Crystal  Symmetry  Case  Functional  Work function [eV]
W<sub>3</sub>GeSi<sub>5</sub>  I4mm  (110) facet, slab thickness = 9.1 Å  N12  4.14
La<sub>4</sub>GaSb  C2/c  (100) facet, slab thickness = 12.3 Å  HISS  2.57